Task: estimate the r²SCAN+U result for CrV6Sb3O24 (space group R3).
Answer: electron density of states mass 1.4 m_e, effective density of conduction states at 300 K 4.4e+19 per cm³, distance to the next conduction band of its spin 0.27 eV, distance to the conduction bottom of the other spin 0.07 eV, hole mass 27 m_e and hole density of states mass 11 m_e

Task: estimate the r²SCAN+rVV10 result for C9H5O5Re (space group P-1).
Answer: electron density of states mass 6.1 m_e, effective density of conduction states at 300 K 3.7e+20 per cm³, distance to the next conduction band 0.13 eV, hole mass 28 m_e, hole density of states mass 14 m_e and effective density of valence states at 300 K 1.2e+21 per cm³

Task: estimate the r²SCAN+U result for CaMg14VO16 (space group Pmmm).
Answer: electron density of states mass 0.37 m_e, effective density of conduction states at 300 K 5.6e+18 per cm³, distance to the next conduction band of its spin 1.59 eV, hole mass 35 m_e, hole density of states mass 19 m_e and effective density of valence states at 300 K 2e+21 per cm³

Task: estimate the r²SCAN result for LiNpMo2O8 (space group C2).
Answer: electron density of states mass 4.3 m_e, effective density of conduction states at 300 K 2.2e+20 per cm³, distance to the next conduction band of its spin 0.12 eV, hole mass 13 m_e, hole density of states mass 9.6 m_e and effective density of valence states at 300 K 7.5e+20 per cm³

Q: What does r²SCAN give for L21 Fe2TaAl?
A: The electron density of states mass is 6.4 m_e, the effective density of conduction states at 300 K is 4.1e+20 per cm³, the distance to the next conduction band is 0.00 eV, the hole mass is 0.86 m_e, the hole density of states mass is 1.6 m_e and the effective density of valence states at 300 K is 5.3e+19 per cm³.

Task: estimate the r²SCAN+U+rVV10 result for RbLiMnCl4 (space group P2_1/m).
Answer: electron density of states mass 7.2 m_e, effective density of conduction states at 300 K 4.8e+20 per cm³, distance to the next conduction band of its spin 0.03 eV, hole mass 14 m_e, hole density of states mass 13 m_e and effective density of valence states at 300 K 1.2e+21 per cm³

Task: estimate the r²SCAN+rVV10 result for BaSrAuN (space group Cmcm).
Answer: electron density of states mass 0.63 m_e, effective density of conduction states at 300 K 1.3e+19 per cm³, distance to the next conduction band 0.60 eV, hole mass 0.56 m_e, hole density of states mass 1.4 m_e and effective density of valence states at 300 K 4.3e+19 per cm³

Q: What does r²SCAN+rVV10 give for Ba4SiAs4 (space group P-43n)?
A: The electron density of states mass is 2.5 m_e, the effective density of conduction states at 300 K is 1e+20 per cm³, the distance to the next conduction band is 0.00 eV, the hole mass is 1.6 m_e, the hole density of states mass is 6.5 m_e and the effective density of valence states at 300 K is 4.2e+20 per cm³.

Task: estimate the r²SCAN+U result for KLuCoO3 (space group Cmcm).
Answer: electron density of states mass 6.1 m_e, effective density of conduction states at 300 K 3.8e+20 per cm³, distance to the next conduction band of its spin 0.15 eV, hole mass 2.4 m_e, hole density of states mass 4.0 m_e and effective density of valence states at 300 K 2e+20 per cm³

Q: What does r²SCAN+rVV10 give for C8H5BrO3 (space group P21/c)?
A: The electron density of states mass is 7.2 m_e, the effective density of conduction states at 300 K is 4.8e+20 per cm³, the distance to the next conduction band is 0.00 eV, the hole mass is 8.8 m_e, the hole density of states mass is 8.4 m_e and the effective density of valence states at 300 K is 6.1e+20 per cm³.

Q: What does r²SCAN+U+rVV10 give for C2H8N2O7V2Zn2 (space group P2_1)?
A: The electron density of states mass is 16 m_e, the effective density of conduction states at 300 K is 1.6e+21 per cm³, the distance to the next conduction band is 0.00 eV, the hole mass is 11 m_e, the hole density of states mass is 8.4 m_e and the effective density of valence states at 300 K is 6.1e+20 per cm³.

Q: What does r²SCAN+rVV10 give for NpCl6 (space group R-3)?
A: The electron density of states mass is 9.5 m_e, the effective density of conduction states at 300 K is 7.4e+20 per cm³, the distance to the next conduction band of its spin is 0.00 eV, the hole mass is 4.9 m_e, the hole density of states mass is 9.4 m_e and the effective density of valence states at 300 K is 7.2e+20 per cm³.

Task: estimate the r²SCAN+rVV10 result for Tl2Ce2MnSe6 (space group C2/m).
Answer: electron density of states mass 20 m_e, effective density of conduction states at 300 K 2.3e+21 per cm³, distance to the next conduction band of its spin 0.00 eV, distance to the conduction bottom of the other spin 0.12 eV, hole mass 3.0 m_e and hole density of states mass 4.5 m_e

Task: estimate the r²SCAN+U result for terbium manganite (space group Pnma).
Answer: electron density of states mass 2.2 m_e, effective density of conduction states at 300 K 8e+19 per cm³, distance to the next conduction band of its spin 0.49 eV, distance to the conduction bottom of the other spin 1.91 eV, hole mass 2.6 m_e and hole density of states mass 2.8 m_e

Q: What does r²SCAN give for Na3Sc2TcO6 (space group C2/m)?
A: The electron density of states mass is 5.1 m_e, the effective density of conduction states at 300 K is 2.9e+20 per cm³, the distance to the next conduction band of its spin is 0.09 eV, the hole mass is 11 m_e, the hole density of states mass is 15 m_e and the effective density of valence states at 300 K is 1.4e+21 per cm³.

Q: What does r²SCAN give for CdSbS2Cl (space group Pnma)?
A: The electron density of states mass is 1.1 m_e, the effective density of conduction states at 300 K is 3e+19 per cm³, the distance to the next conduction band is 0.00 eV, the hole mass is 2.6 m_e, the hole density of states mass is 4.1 m_e and the effective density of valence states at 300 K is 2.1e+20 per cm³.

Q: What does r²SCAN+rVV10 give for ordered BeI1.5Cl0.5 (space group Cm)?
A: The electron density of states mass is 1.5 m_e, the effective density of conduction states at 300 K is 4.5e+19 per cm³, the distance to the next conduction band is 0.18 eV, the hole mass is 2.6 m_e, the hole density of states mass is 2.7 m_e and the effective density of valence states at 300 K is 1.1e+20 per cm³.

Task: estimate the r²SCAN result for Ti3Ni4Bi2Sb2 (space group I-42m).
Answer: electron density of states mass 2.8 m_e, effective density of conduction states at 300 K 1.2e+20 per cm³, distance to the next conduction band 0.00 eV, hole mass 0.82 m_e, hole density of states mass 2.3 m_e and effective density of valence states at 300 K 8.7e+19 per cm³

Q: What does r²SCAN+rVV10 give for C16H12CoN8 (space group P-1)?
A: The electron density of states mass is 16 m_e, the effective density of conduction states at 300 K is 1.6e+21 per cm³, the distance to the next conduction band of its spin is 1.05 eV, the hole mass is 3.3 m_e, the hole mass within layers is 2.2 m_e and the hole density of states mass is 5.7 m_e.

Q: What does r²SCAN+U give for Zn3MnF8 (space group Cm)?
A: The electron density of states mass is 0.51 m_e, the effective density of conduction states at 300 K is 9.2e+18 per cm³, the distance to the next conduction band of its spin is 2.41 eV, the hole mass is 21 m_e, the hole density of states mass is 13 m_e and the effective density of valence states at 300 K is 1.2e+21 per cm³.

Q: What does r²SCAN+rVV10 give for C16H14FeN6S4 (space group P-1)?
A: The electron density of states mass is 3.0 m_e, the effective density of conduction states at 300 K is 1.3e+20 per cm³, the distance to the next conduction band of its spin is 0.12 eV, the distance to the conduction bottom of the other spin is 0.08 eV, the hole mass is 8.4 m_e and the hole density of states mass is 7.0 m_e.

Task: estimate the r²SCAN+rVV10 result for C8H24N4P4 (space group I41/a).
Answer: electron density of states mass 0.64 m_e, effective density of conduction states at 300 K 1.3e+19 per cm³, distance to the next conduction band 0.69 eV, hole mass 5.0 m_e, hole density of states mass 5.8 m_e and effective density of valence states at 300 K 3.5e+20 per cm³

Q: What does r²SCAN give for ZnCrPuO6 (space group P-31c)?
A: The electron density of states mass is 14 m_e, the effective density of conduction states at 300 K is 1.3e+21 per cm³, the distance to the next conduction band of its spin is 0.00 eV, the distance to the conduction bottom of the other spin is 0.38 eV, the hole mass is 3.7 m_e and the hole density of states mass is 6.1 m_e.

Q: What does r²SCAN+rVV10 give for BiCuS2 (space group R-3m)?
A: The electron density of states mass is 0.43 m_e, the effective density of conduction states at 300 K is 7e+18 per cm³, the distance to the next conduction band is 1.21 eV, the hole mass is 0.90 m_e, the hole density of states mass is 5.9 m_e and the effective density of valence states at 300 K is 3.6e+20 per cm³.

Task: estimate the r²SCAN+rVV10 result for C8H8Cl2N2 (space group P21/c).
Answer: electron density of states mass 6.1 m_e, effective density of conduction states at 300 K 3.8e+20 per cm³, distance to the next conduction band 0.00 eV, hole mass 11 m_e, hole density of states mass 14 m_e and effective density of valence states at 300 K 1.3e+21 per cm³

Task: estimate the r²SCAN result for barium neodymium niobate (space group C2/m).
Answer: electron density of states mass 1.4 m_e, effective density of conduction states at 300 K 4.3e+19 per cm³, distance to the next conduction band 0.09 eV, hole mass 3.5 m_e, hole density of states mass 11 m_e and effective density of valence states at 300 K 9.3e+20 per cm³

Q: What does r²SCAN give for K3LiRhO4 (space group C2/c)?
A: The electron density of states mass is 23 m_e, the effective density of conduction states at 300 K is 2.7e+21 per cm³, the distance to the next conduction band of its spin is 0.00 eV, the hole mass is 17 m_e, the hole density of states mass is 13 m_e and the effective density of valence states at 300 K is 1.1e+21 per cm³.

Q: What does r²SCAN give for La(SeH)2Cl (space group P21/m)?
A: The electron density of states mass is 1.2 m_e, the effective density of conduction states at 300 K is 3.4e+19 per cm³, the distance to the next conduction band is 0.17 eV, the hole mass is 0.91 m_e, the hole density of states mass is 1.0 m_e and the effective density of valence states at 300 K is 2.6e+19 per cm³.

Task: estimate the r²SCAN+U result for LTT Nd2NiO4.
Answer: electron density of states mass 0.66 m_e, effective density of conduction states at 300 K 1.3e+19 per cm³, distance to the next conduction band of its spin 0.29 eV, hole mass 1.2 m_e, hole density of states mass 4.8 m_e and effective density of valence states at 300 K 2.6e+20 per cm³

Task: estimate the r²SCAN+U result for HgZnNi2F8 (space group Cmmm).
Answer: electron density of states mass 0.54 m_e, effective density of conduction states at 300 K 9.9e+18 per cm³, distance to the next conduction band of its spin 1.39 eV, hole mass 4.5 m_e, hole density of states mass 5.8 m_e and effective density of valence states at 300 K 3.5e+20 per cm³

Task: estimate the r²SCAN+rVV10 result for C23H16O (space group P-1).
Answer: electron density of states mass 14 m_e, effective density of conduction states at 300 K 1.2e+21 per cm³, distance to the next conduction band 0.10 eV, hole mass 11 m_e, hole density of states mass 8.3 m_e and effective density of valence states at 300 K 6e+20 per cm³

Q: What does r²SCAN give for Cd2PaNpO8 (space group Cmmm)?
A: The electron density of states mass is 27 m_e, the effective density of conduction states at 300 K is 3.4e+21 per cm³, the distance to the next conduction band is 0.56 eV, the hole mass is 2.0 m_e, the hole density of states mass is 6.1 m_e and the effective density of valence states at 300 K is 3.7e+20 per cm³.